According to DFT (r2SCAN), CsTa8Ga2Sb4 in P4/mmm, #123 has an average volume per atom of 24.0 Å³ per atom.